Calculated properties

| formula | symmetry | system | theory | remark | result |
|---|---|---|---|---|---|
| gaseous AlH2(C2H4) | - | name: (ethylene)dihydridoaluminium | ωB97M-V//ωB97X-D3(BJ) | not checked against measurements | adiabatic electron affinity Eea 1.46 eV |
| zinc-blende BP | - | Li at an interstitial site (Li_i), charge +1, no free-carrier scattering, 1e20 defects/cm³ | PBEsol (partly with r2SCAN force constants) + T-matrix and Boltzmann transport | the same calculation in r2SCAN missed its lab check on dopants that give free carriers | mean defect-induced phonon scattering rate at 1.5 THz 0.0093 ns⁻¹; mean defect-induced phonon scattering rate at 2 THz 0.030 ns⁻¹; mean defect-induced phonon scattering rate at 3 THz 0.16 ns⁻¹; mean defect-induced phonon scattering rate at 4 THz 0.58 ns⁻¹; mean defect-induced phonon scattering rate at 6 THz 6.0 ns⁻¹; mean defect-induced phonon scattering rate at 8 THz 32 ns⁻¹ |
| monolayer SnTe (SnS type) | - | at +4% strain along the armchair axis with the other axis held, relaxed from a polar start | PBEsol with spin-orbit coupling | not checked against measurements | valence band maximum relative to the vacuum above (at 0.80 of the way from Γ to X) -4.113 eV; CB edge position (0.83 of the way from the zone centre to Y) vs. top vacuum level -3.665 eV |
| isolated B⁰–Ne⁰ atom pair | - | lowest electronic state found, relative to the separate atoms | scalar-relativistic PBE0 | not checked against measurements | interatomic potential at 2 Å 0.416 eV; interatomic potential at 2.2 Å 0.211 eV; interatomic potential at 2.4 Å 0.099 eV; interatomic potential at 2.6 Å 0.042 eV |
| m-ZrO2 | - | H–Nb defect pair (H_i–Nb_Zr), charge 0, C1 symmetry, local vibrational mode: the 2nd highest of 3 | r2SCAN meta-GGA | - | harmonic frequency ω 1215 1/cm; harmonic vibrational frequency of the deuterated defect (H → D) 885 1/cm |
| La-Ga compound LaGa2 | P6/mmm, #191 | r2SCAN structure | PBEsol + Boltzmann transport with a constant mean free path | the same calculation in r2SCAN missed its lab check; the lattice has imaginary phonons at 295 K in one or more functionals; a component's sign depends on the scattering that is assumed | ordinary Hall coefficient for B ∥ a and ωcτ ≪ 1 at 295 K (RH < 0 for electrons) 0.485 ×10⁻¹⁰ m³/C; low-field ordinary Hall coefficient RH at 295 K for B ∥ c 0.249 ×10⁻¹⁰ m³/C; ordinary ⟨RH⟩ (295 K, B → 0, orientation average) 0.406 ×10⁻¹⁰ m³/C |
| vacant O site near the boundary between non-crystalline Al2O3 and non-crystalline InGaZn4O7 | - | 1.4 Å into the amorphous InGaZn4O7 from interface 2, total charge +1, reaction: H in the O vacancy → the vacancy + H on a nearby anion | HSE06 + transition-state theory with a kT/h prefactor | one path at one site in one model; not checked against measurements | base-10 logarithm of the zero-point-corrected forward rate in s⁻¹ at 125 °C -8.3; base-10 logarithm of the zero-point-corrected forward rate in s⁻¹ at 400 °C 0.6 |
| an isolated pair of neutral Sr and Ir atoms | - | lowest electronic state found, positive if the Ir end is positive | scalar-relativistic r2SCAN | - | dipole moment at R = 1.4 Å -4.55 D; dipole moment at R = 1.5 Å -4.96 D; dipole moment at R = 1.6 Å -5.31 D; dipole moment at R = 1.8 Å -5.92 D; dipole moment at R = 2 Å -6.63 D; dipole moment at R = 2.2 Å -6.59 D |
| polar orthorhombic (Pca21) HfO2 with Ba on 6.25% of the cation sites and compensating vacancies on 3.12% of the O sites | - | stress-free, one quasi-random Hf30Ba2O62 cell, lowest unconstrained path found for polarization reversal in 32 formula units | r2SCAN+rVV10 | - | V‡ per cation site 33.46 Å3; calculated VBM–CBM gap (at the transition state) 4.49 eV |
| non-crystalline InGaZnO4 | - | O atom (bonded to 1 In, 2 Ga and 2 Zn; 3.66 Å from the defect) at interstitial H (charge -1; as H on metal; nearest metals Zn at 1.7 Å, In at 1.8 Å, Ga at 2.9 Å, Zn at 3.0 Å and In at 3.2 Å) | r2SCAN meta-GGA | not checked against measurements; a learned potential made the glass; usually not the lowest form at this charge; includes a lasting rearrangement of the glass; without the cell's charged background, about 0.2 eV higher per unit of positive charge; with the core hole its sign may differ | O 1s binding energy shift in the initial-state approximation, relative to the O mean in the pristine film -0.26 eV; initial-state oxygen 1s core-electron binding energy minus that of the same atom without the defect -0.16 eV |
| extra Mo atom in phosphosilicate glass with one P to eight Si | - | charge +1, Fermi level at mid-gap, mean over cells' lowest sites | DD-PBE0 on r2SCAN geometries | not checked against measurements; the glass is a bond-switching model; this method may prefer other sites | solution energy relative to an isolated Mo atom -1.90 eV |
| Mo(CH2CHCHCH2)3(a) → Mo(CH2CHCHCH2)2(a) + CH2CHCHCH2(a) on the molybdenum (110) surface | - | - | r2SCAN+rVV10//rev-vdW-DF2 | the same calculation in rev-vdW-DF2 missed its lab check; the barrier may be far too high, as the path may not begin at the reactant's lowest pose; no saddle, as the path falls straight to the products | ΔE_max of the proposed path vs. adsorbed reactant 0.96 eV; E_max of the proposed path vs. gas-phase reactant -5.97 eV |
| amorphous HfO2 between TiN(001) electrodes | - | O atom (bonded to 2 Hf at 1.91 to 2.03 Å with an angle of 126°; 4.3 Å into the amorphous HfO2 from the electrode's outer plane) in a stack | r2SCAN ΔSCF | atoms' shifts narrowly missed their lab check; one small model of the interface; the stack has a lower, rebuilt form; the shift's zero is unsure by a few tenths of an eV | ΔBE(O 1s) vs. the mean in amorphous HfO2 at 3–5.5 Å from the metal -0.64 eV |
| gaseous SnH2(OH2)⁺ | - | doublet, in loosely held pieces, cation of: aquadihydridotin | ωB97X-D3(BJ) | - | zero-point energy 1.011 eV; lowest harmonic vibrational frequency 149 1/cm; max. harmonic vib. freq. 4190 1/cm |
| vacant O site near the boundary between non-crystalline Al2O3 and non-crystalline In3GaZn2O8 | - | 1.3 Å into the amorphous In3GaZn2O8 from interface 1, total charge 0, reaction: the O vacancy + H2 → 2 H on its cations | RPBE + transition-state theory with a kT/h prefactor | one path at one site in one model; not checked against measurements | base-10 logarithm of the zero-point-corrected forward rate in s⁻¹ at 125 °C 5.1; base-10 logarithm of the zero-point-corrected forward rate in s⁻¹ at 400 °C 8.5; log10 of the ZPE-corrected reverse rate constant in s⁻¹ at 125 °C 0.5; log10 of the ZPE-corrected reverse rate constant in s⁻¹ at 400 °C 5.8 |
| vacant O site near the boundary between non-crystalline Al2O3 and non-crystalline InGaZnO4 | - | 3.9 Å into the amorphous InGaZnO4 from interface 2, at a site bonded to 3 Ga + 1 Zn, Fermi level at the VBM of amorphous InGaZnO4, against O2 molecules | HISS | one site in one model; an unsure charge correction; not checked against measurements | formation energy for a defect charge of +1 1.27 eV |
| vacancy-compensated Ca-doped Pca2₁ Hf0.5Zr0.5O2, Ca on 3.12% of cation sites and vacancies on 1.56% of O sites | - | (001) film at +3% biaxial strain, one quasi-random Zr16Hf15CaO63 cell | DFT (PBEsol) | not checked against measurements | mean static dielectric constant at fixed strain 29.0; static dielectric constant normal to the film at fixed strain 29.9; direction-averaged optical permittivity 5.24; static dielectric constant for E ∥ a (long axis), clamped cell 23.0; static dielectric tensor component ε22 at constant strain 34.0; clamped static relative permittivity along the polar axis c 29.9 |
| gas-phase electron-impact dissociative ionization e + CFCl → CF⁺ + Cl + 2e | - | - | r2SCAN-D4//ωB97X-D3(BJ) | - | thermochemical threshold at 0 K 12.94 eV |
| cyclo[CH2CH2CH2CH2CH2CH2]* → cyclo[CH2CH2CH2CH2CH2CH]* + H* on Ni(111) | - | - | rev-vdW-DF2 | this method missed its lab check | reaction barrier measured from the adsorbed reactant 0.73 eV; apparent activation barrier, referenced to the gas-phase reactant 0.13 eV |
| amorphous SiO2 with 4.1 OH per nm² | - | band of the symmetric Si-Cl stretch of Cl bonded to Si (mixed with the motion of the slab's own bonds; skeletal bend at Si bonded to three Cl and O; one mode per cell) at the reacting site before the step O-H* + O-SiCl3* → (O)2SiCl2* + HCl (earlier: SiCl4 binds at O-H and loses Cl as HCl), 1.5 nm² cell | DFT (PBEsol) | one small patch, and a learned potential made the glass | d_avg of the bonds involved in the stretching mode 2.027 angstrom |
| Zn-Ge co-doped wurtzite GaN with 4.17% Zn and 4.17% Ge on the cation sites | - | stress-free, one quasi-random Ga44Zn2Ge2N48 cell, single domain | r2SCAN+rVV10 | this method missed its lab check | piezoelectric charge constant d33 2.7 pm/V; piezoelectric charge constant d31 -1.4 pm/V; piezoelectric charge constant d15 -3.2 pm/V; d33,f piezo coefficient of a clamped thin film (c-axis direction) 1.96 pm/V |
| thermal ALD of CoSi2 on Si-terminated CoSi2(111) from Co(CH2CHCH2)(CO)3, then SiHCl3, then H2 | - | doses: 10 Pa for 2 s then 100 Pa for 10 s then 100 Pa for 10 s, with 5 s purges | a mean-field microkinetic model on RPBE//rev-vdW-DF2 (worse than guessing on published processes) | this model missed its lab check; growth from the precursor alone may be false; the model has no sink for the precursor's carbon, so any that stays limits growth; saturation is unsure, as dense layers rebuild the surface; no growth of CoSi2; that may be false, as this functional puts deposition too far uphill | net per-cycle Co growth at 400 °C 0.00 atoms/nm²; net per-cycle Si growth at 400 °C 0.00 atoms/nm² |
| Mo segregated to the (21-31) twin boundary of hcp Ru | - | substituting on the most open Ru site, one solute atom per 0.93 nm² | r2SCAN meta-GGA | this method missed its lab check | segregation energy relative to a substitutional site in bulk Ru (negative = favorable segregation) -0.33 eV |
| clean W(110) | - | reaction AlMe2(OiPr) → AlMe(OiPr)* + Me* (AlMe2(OiPr) = isopropoxodimethylaluminium) at a full inhibitor layer of bis(dimethylamino)dimethylsilane (bound by SiMe2(NMe2)2 → SiC4H12N* + C2H6N*; 1.3 per nm²), 1.48 nm² cell | rev-vdW-DF2//r2SCAN+rVV10 | not checked against measurements; from a constrained structure, not a true saddle; the inhibitors move aside, over an unknown barrier; the top may be a constrained point on the way into the layer | transition-state energy relative to the separated reactants 1.15 eV; TS energy on the inhibited surface relative to that on the uninhibited surface, each at its best site 3.70 eV |
| gaseous Co(C2H4)2 | - | name: bis(ethylene)cobalt | PBE0-D3(BJ)//ωB97X-D3(BJ) | not checked against measurements | adiabatic electron affinity Eea 0.38 eV; anion VDE 0.77 eV |
| theta-Al2O3 | - | H–vacancy defect pair (H_i–V_O), charge -1, at a 3-fold site of O, Cs symmetry, local vibrational mode: the 3rd highest of 3, a bend or wag of H across its bonds to Al and Al | r2SCAN meta-GGA | - | mode kinetic energy fraction on the defect H 0.92 |
| gaseous CuCl(CNMe) | - | name: chloro(methyl isocyanide)copper | ωB97M-V//ωB97X-D3(BJ) | - | chlorine 3p content of the orbital vacated by vertical electron removal 62 %; copper 3d content of the orbital vacated by vertical electron removal 34 %; r_rms of the orbital vacated on vertical ionisation 1.6 angstrom |
| hydroxylated bixbyite In2O3(111) with 3.4 bridging OH/nm² | - | reaction O-InMe2* + H2O → O-InMe(OH)* + CH4 (co-reactant's ligand exchange; following O-H* + InMe3 → O-InMe2* + CH4; the grafted In is bonded to one O and one OH of the surface), 1.78 nm² cell | transition-state theory on ωB97M-V//r2SCAN+rVV10 | r2SCAN+rVV10 missed its lab check on barriers; a higher saddle may lie on the way; the barrier may be largely the molecule's release from another site | log10(k/s⁻¹) from the adsorbed state at 400 °C 1.8 |
| gas-phase reaction AlH2 → AlH + H | - | - | ωB97M(2)//PBE0-D3(BJ) | not checked against measurements | BDE_298 198.2 kJ/mol |
| reaction cyclo[C(CH2CH3)(Si)CHCHCHCH]* → (EtCp)* + Si* on Ru/Si-terminated CsCl-type RuSi(110) | - | - | rev-vdW-DF2 | - | carbon-silicon distance in the activated complex (bond being broken) 2.51 angstrom; magnitude of the TS imaginary frequency with the slab atoms held fixed 140 1/cm; net Bader charge on the adsorbate in the activated complex 0.21 e; ZPVE correction to the forward barrier height -0.04 eV |
| amorphous SiOCN with 11% H (modelled as Si40O40N18C10H14) | - | reaction Si-N + HCl → Si-Cl + H-N of one molecule with one Si-N bond, at one 1.74 Å bond picked as typical, with the attacked Si bonded to 3 O and 1 N, and the leaving N to 1 H and 2 Si at angles of 107° and 139° to the bond | r2SCAN+rVV10 | the glass is a bond-switching model | ZPE correction to the energy of the unreacted molecule next to the bond (relative to the free gas and bare glass) 0.05 eV |
| Si-Sn bond breaking by HF2⁻(aq) in SiGeSn modeled as a SiH2(OH)-SnH3 cluster | - | 3 further explicit waters, etchant at 1 mol/L, direct path with no adduct | PBE0-D3(BJ)/SMD//B3LYP-D4 | this method missed its lab check | relative Gibbs energy of TS4 (2 H transfers, 25 °C, separated reactants taken as zero) 14.6 kJ/mol; ΔG of the product complex vs. separated reactants (25 °C) -66.0 kJ/mol |